Simulation summary

BiAu2Cl [R3m, No. 160] / DFT (PBEsol) / density: 10.11 g/cm3 / mean nearest-neighbour distance: 2.519 angstrom / unit-cell edge length a: 3.804 angstrom / cell length c: 25.11 angstrom / ⟨d⟩ from the Bi site to its 4 NNs: 2.737 angstrom